We ran optB88-vdW//rev-vdW-DF2 on the reaction cyclo[CH(SiCl)CHCHCHCH]* → cyclo[CH(Si)CHCHCHCH]* + Cl* on Si-terminated MnP-type RhSi(011) (axes b < a < c) (remark: not checked against measurements) and found that its reaction energy at infinite separation of the adsorbed species is 0.16 eV.

We ran r²SCAN+rVV10 on Si(100)-(2×1) with one H on each dimer atom and adsorbed C2H6 (0.85 intact molecules per nm²) and found that its closest-contact distance between adsorbate C and surface H atoms not bonded to each other is 2.96 Å, its maximum adsorption-induced C–H bond length change is 0.003 Å and its largest Δr(C–C) upon adsorption is -0.001 Å.

We ran HSE06 on polar orthorhombic (Pca21) Hf0.5Zr0.5O2 with Ba on 6.25% of the cation sites and compensating vacancies on 3.12% of the O sites (stress-free, one quasi-random Hf15Zr15Ba2O62 cell) (remark: not checked against measurements) and found that its average high-frequency dielectric constant ε_∞ is 4.49.

When an In atom (bonded to 5 O at 2.03 to 2.19 Å) in amorphous In-Ga-Zn oxide (In:Ga:Zn = 4:2:3) (defect-free, quenched sample 4) is calculated with LAK on r²SCAN geometries (remark: such values missed their lab check, which had only other elements; a learned potential made the glass; the sign means little, as η is near 1), the ¹¹⁵In quadrupolar coupling constant C_Q is 341 MHz.

When a vacuum-separated HfO2 (010) slab containing 6 cation layers and constructed from the monoclinic structure (space group P21/c) (clean surface) is calculated with one-shot HSE06 on r²SCAN+rVV10 orbitals and geometries (remark: not checked against measurements; the k-mesh can miss a band edge), the bulk-referenced electron affinity (average of the two surfaces) is 3.25 eV.

When a single Al-for-Pt substitution 1.0 Å under the terminating Si plane of PtSi(011) (aluminum atom shifts off its nominal site on relaxing, crystal axes b < a < c) is calculated with RPBE on rescaled rev-vdW-DF2 geometries (remark: the same calculation in rev-vdW-DF2 missed its lab check on pure metals), the substitution energy E_sub (Al on the Pt site, elemental solid reference states) is 1.41 eV and the segregation energy E_seg with respect to the same type of site at a depth of 4.0 Å (negative if this site is favoured) is -0.40 eV.

When the gas-phase dissociative electron attachment e⁻ + Hf(NMe2)(OH) → Hf(OH) + NMe2⁻ is calculated with ωB97M-V//ωB97X-D3(BJ) (remark: not checked against measurements), the thermochemical threshold E_th(0 K) is 3.38 eV.

When (cyclopentadienyl)tris(dimethylamido)hafnium adsorbed on hydroxylated m-ZrO2(-111) with 4.5 × 10¹⁴ bridging OH/cm² (1.33 nm² of surface per supercell) is calculated with transition-state theory on optB88-vdW//r²SCAN+rVV10 (remark: not checked against measurements; a lower, reacted state exists; includes a rearrangement of the surface), the Arrhenius activation energy for molecular desorption (250 °C) is 1.12 eV, the log10 of the first-order rate constant for molecular desorption in s⁻¹ at 150 °C is 9.5 and the log10 of the first-order rate constant for molecular desorption in s⁻¹ at 250 °C is 12.1.

We ran harmonic transition-state theory on optB88-vdW//rev-vdW-DF2 on *CH3CH2OH → *CH2CH2OH + *H on Rh(111) predosed with chlorine to 6.0 atoms nm⁻² (slab area 1.01 × 10⁻¹⁴ cm² per cell) (remark: the same calculation in rev-vdW-DF2 missed its lab check on clean surfaces' barriers) and found that its log10 of the forward rate coefficient in s⁻¹ at 200 °C is 3.2, its log10 of the forward rate coefficient in s⁻¹ at 300 °C is 4.6, its log10 of the forward rate coefficient in s⁻¹ at 400 °C is 5.6 and its lg(k_rev/s⁻¹) at 300 °C, site-normalised, unit coverages is 9.0.

We ran optB88-vdW//PBE0-D3(BJ) on the gas-phase reaction Al(CH3CH(CH2)CH3)2Br → AlH(CH3CH(CH2)CH3)Br + CH3C(CH2)CH3 (remark: the same calculation in ωB97M-V missed its lab check on main-group barriers; the saddle lies below the separated products) and found that its one-step enthalpy of activation, 298 K is 89.9 kJ mol⁻¹.

When a N-on-Si antisite defect in β-Si3N4 [P63/m, #176] (charge -2, spin 1/2, about C1 symmetry, nucleus: N with 1 N at 1.43 Å and 2 Si at 1.73 to 1.78 Å, 1.43 Å from the atom with the most spin) is calculated with HSE06, the spin-up minus spin-down p occupation in the atom's PAW sphere is 0.028 electrons.

We ran r2SCAN on an O atom (bonded to 1 In and 2 Ga; 3.67 Å from the defect) at interstitial H (charge -1; as a hydroxyl; nearest metals Ga at 2.4 Å, In at 2.6 Å, Ga at 2.6 Å, In at 3.0 Å and Zn at 3.1 Å) in a-In–Ga–Zn–O with cation ratio In:Ga:Zn = 2:3:1 (remark: such values missed their lab check; a learned potential made the glass; metals trap two of the electrons, and in HSE06 such forms are almost never as stable as charge +1) and found that its NQCC C_Q for ¹⁷O is 5.49 MHz and its η_Q is 0.28.

When the reaction Ru(cymene)(chd)* → Ru(cyclo[CH2CHCHCHCHCH])(cymene)* + H* on Ru(10-11) (chd: 1,3-cyclohexadiene, cymene: p-cymene) is calculated with r²SCAN+rVV10//rev-vdW-DF2 (remark: this method puts whole depositions too far uphill), the reaction energy at infinite separation of the adsorbed species is -3.86 eV.

When O2 on the Sc/Si-terminated ScSi(010) surface (c < a < b setting) is calculated with rev-vdW-DF2 (remark: the program warned about an electronic state), the shortest O–Sc bond length between adsorbate and surface is 1.94 Å and the d(O–O) in the adsorbate is 1.44 Å.

When SiH2CH2CHCH2* on the Ni-terminated δ-Ni2Si(100) surface (axes b < a < c) is calculated with optB88-vdW//rev-vdW-DF2 (remark: the same calculation in rev-vdW-DF2 missed its lab check), the formation energy relative to CH4(g), SiH4(g) and H2(g) is 0.47 eV.

We ran B3LYP-D4/C-PCM on TS2 for cleavage of the In–Sb bond of the InSb model cluster In(OH)2(H2O)-SbH2 by H3PO4 in water (3 further explicit waters, etchant at 1 mol/L, a path on which the metal first binds the new group; at this point: 2 H transfers) and found that its In–Sb_LG distance (LG: leaving group) is 2.769 Å and its imaginary frequency (absolute value) is 617 cm-1.

When wurtzite GaN:Si with 18.8% cation-site substitution and 6.25% of cation sites vacant for charge compensation (fully relaxed, single Ga36Si9N48 SQS, single domain) is calculated with r²SCAN+rVV10, the e33 (clamped-ion) is -0.78 C/m2, the e33 − e33^(0), with e33^(0) the clamped-ion term is 1.60 C/m2 and the elastic stiffness coefficient C33, clamped-ion contribution is 491 GPa.

When the gas-phase ion-pair formation e⁻ + InMe(hfac) → InMe⁺ + hfac⁻ + e⁻ (hfac: hexafluoroacetylacetonato) is calculated with PBE0-D3(BJ)//ωB97X-D3(BJ) (remark: not checked against measurements), the thermochemical threshold E_th(0 K) is 6.03 eV.

When a free-standing 1.68 nm thick (10-10) film of MoP [P-6m2] (12 atomic layers, unlike faces with the top one P-terminated, 300 K, current along [1-210]) is calculated with PBEsol on rescaled r²SCAN geometries (remark: not checked against measurements), the ballistic conductance normalised to width is 11.4 G₀/nm, the ballistic conductance per unit area is 0.528 ×10¹⁵ S/m², the Sharvin conductance per unit area relative to the bulk value is 0.840 and the σ/σ_bulk (same constant τ) is 0.601.

When one Cl atom replacing one O atom in amorphous In-Ga-Zn oxide (In:Ga:Zn atomic ratio 3:1:1) (O site originally coordinated by three In atoms at 2.06, 2.06 and 2.17 Å) is calculated with HISS (remark: a learned potential made the glass; not checked against measurements; one site in one model), the reaction energy ΔE for V_O (charge 0) + ½Cl2 → filled site (charge +1) with E_F at the conduction band minimum (negative if favourable) is -1.74 eV and the reaction energy ΔE for V_O (charge +2) + ½Cl2 → filled site (charge +1) with E_F at the conduction band minimum (negative if favourable) is -2.82 eV.

We ran ωB97M-V//r²SCAN+rVV10 on the reaction C2H2(g) → C2H2* (addition to dangling bonds; one C atom bonds to each site) at the two atoms of one dimer (bare Ge and bare Ge) on otherwise Cl-covered Si(001)-2×1 (2.36 nm² cell) (remark: not checked against measurements) and found that its binding energy before reaction (negative if bound) is -0.81 eV and its E_rxn (product vs. separated reactants) is -2.23 eV.

We ran r²SCAN+rVV10//rev-vdW-DF2 on the surface reaction Mo(NH2)(OH)(ads) → Mo(NH2)(ads) + OH(ads) on Mo/N-terminated β-Mo2N(001) (remark: the same calculation in rev-vdW-DF2 missed its lab check; the program warned about an electronic state) and found that its activation energy (E_a) relative to the adsorbed reactant state is 1.39 eV.

When the gas-phase dissociative ionization e⁻ + EtCOMe → CH3CH2C(O)CH2 + H⁺ + 2 e⁻ (parent molecule: 2-butanone) is calculated with PBE0-D3(BJ)//ωB97X-D3(BJ), the thermochemical threshold E_th(0 K) is 17.57 eV.

We ran rev-vdW-DF2//r²SCAN+rVV10 on the reaction O-H* + SiH2(NEt2)2 → O-SiH2(NEt2)* + HNEt2 (SiH2(NEt2)2 = bis(diethylamino)silane) at a full inhibitor layer of (dimethylamino)trimethylsilane (bound by SiMe3(NMe2) + H* → SiC3H9* + C2H7N; 2.8 per nm²), less one molecule per cell, on a-SiO2 slab with 4.1 surface OH per nm² (1.45 nm² of surface per supercell) (remark: not checked against measurements; one patch of a glass that a learned potential made; the slab has a lower form) and found that its E_TS − E(separated reactants) is -0.15 eV, its activation barrier relative to the adsorbed state is 0.49 eV, its ΔE_TS = E_TS(with inhibitor) − E_TS(without inhibitor), best site on each surface is 0.71 eV, its adsorbed-product state energy with respect to the isolated reactants is -0.91 eV and its reaction energy to the fully separated products, referenced to the separated reactants is -0.54 eV.

When Al(111) slab, initially bare, with Br surface coverage of 3.6 atoms per square nanometre (periodic surface cell, 0.83 nm² in area) is calculated with r²SCAN+rVV10 (remark: from a provisional projection), the mean ICOHP per Br–Al bond, added Br with 2 Al neighbours is -2.94 eV and the mean Br-Al bond order (ICOBI) for added Br bonded to 2 Al is 0.43.

When dissociative electron attachment to gas-phase AlHF2 yielding F⁻ and AlHF is calculated with ωB97M-V//ωB97X-D3(BJ) (remark: not checked against measurements), the thermochemical threshold E_th(0 K) is 3.45 eV.

We ran PBEsol on substitutional F in diamond (C) (charge state +2, 1 unpaired electron) (remark: from a small supercell, whose images affect the defect strongly; rough, as a distortion around the defect is nearly unstable; rough, as it relaxed to another structure than r2SCAN's; that move may be an artifact of one k-point) and found that its stretching force constant between fluorine and each of its 3 nearest carbon atoms is -4.2 eV/Å² and its F–C stretching force constant for the 4th nearest C atom is -2.6 eV/Å².

When the gallium vacancy in the arsenic core of the 90° Shockley partial in GaAs [F-43m, #216] (Burgers vector 1/6⟨112⟩, line along ⟨110⟩, glide plane (111), core structure: glide set, with the double-period reconstruction, one defect per 16.0 Å of line) is calculated with HSE06 on r²SCAN geometries (remark: the same calculation in r2SCAN missed its lab check in Si; includes the potential of a charged line, which depends on the cell), the binding energy to the dislocation (positive = attractive) for a mid-gap Fermi level, charge state -3 at the core and -2 in the bulk is 1.96 eV, the segregation energy to the dislocation for charge state -1, sign chosen so that positive means attraction is 2.15 eV and the segregation energy to the dislocation for charge state -3, sign chosen so that positive means attraction is 1.99 eV.

We ran RPBE//rev-vdW-DF2 on decomposition of adsorbed Al(CH3)2Cl to adsorbed Al(CH3)Cl and adsorbed CH3 on Al-terminated θ-CuAl2(001) and found that its activation energy (E_a) relative to the adsorbed reactant state is 0.44 eV and its saddle-point energy with respect to the gaseous reactant is -0.13 eV.

When a surface Al atom (bonded to F and 4 O, and to N of the adsorbate; 1.7 Å below the adsorbate-free surface's top heavy atom) beside intact adsorbed NH3 on amorphous Al2O3 with 7.2 F per nm² (coverage 0.90 per nm²) is calculated with r²SCAN on r²SCAN+rVV10 geometries (remark: one small patch, and a learned potential made the glass; the surface is metastable, as it has a lower form; a bond of the surface opens), the ground-state Bader charge of Al is 2.52 e and the Bader charge of Al with the core hole (hole charge included) is 2.95 e.

When gaseous H2CS (name: thioformaldehyde) is calculated with B2GP-PLYP-D3(BJ)//ωB97X-D3(BJ) (remark: not checked against measurements), the E(neutral) − E(anion) with both at the neutral equilibrium geometry is 0.24 eV, the EA_adiab is 0.50 eV and the vertical detachment energy of the anion is 0.60 eV.

When the aqueous cleavage of the Si-O bond of Si(OH)3-OH by HO2⁻ (keeping its O-O bond) (3 further explicit waters, etchant at 1 mol/L, associative path) is calculated with ωB97M-V/C-PCM//B3LYP-D4 (remark: this method missed its lab check), the free energy of the pre-reaction complex with respect to the isolated reactants at 25 °C is -15.6 kJ mol⁻¹, the relative Gibbs energy of TS1 (Si-O formation, 25 °C, separated reactants taken as zero) is 21.0 kJ mol⁻¹, the Gibbs energy of the addition intermediate at 25 °C measured from the isolated reactants is 3.2 kJ mol⁻¹, the Gibbs free energy of TS2 (Si–O bond cleavage with H transfer) relative to the separated reactants at 25 °C is 45.5 kJ mol⁻¹ and the G_rel of the product complex (25 °C, reference: infinitely separated reactants) is -3.9 kJ mol⁻¹.